First-principles data

Crystal; Space group; System; Theory; Result
LuNbSe6 (lutetium niobium selenide); Pm; at 2 GPa; PBE+D3(BJ); average DOS within approximately ±0.2 eV of the Fermi level 0.244 states/eV per atom
ordered Sn0.375Ge0.625; Cm; +2.25% shear strain between [010] and [100]; RPBE; "average DOS within approximately ±0.2 eV of the Fermi level 0.132 states/eV per atom; strain energy 1.149 meV/atom; σ_shear 0.538 GPa"
PbMgTa2N4 (lead magnesium tantalum nitride); I-4m2; -; LAK; average DOS within approximately ±0.2 eV of the Fermi level 0.403 states/eV per atom
MnPd3B2C2; P-6m2; -; DFT (PBEsol); "average DOS within approximately ±0.2 eV of the Fermi level 0.349 states/eV per atom; electron spin polarization in an energy window around EF 8.96 %; highest spin magnetic moment among all atomic sites 1.799 μ_B"